Computed values

At the r²SCAN level, VTaO5(101) (Pnma, No. 62) (terminated by half a layer of O over Ta, from the bulk band edges) shows an ionization potential of 9.16 eV.
At the r2SCAN+U level, Ni3Nd4O8(101) (I4/mmm, No. 139) (terminated by NiO over NiO and O, from the bulk band edges) (remark: 4f levels left out) shows an ionization potential of 4.60 eV.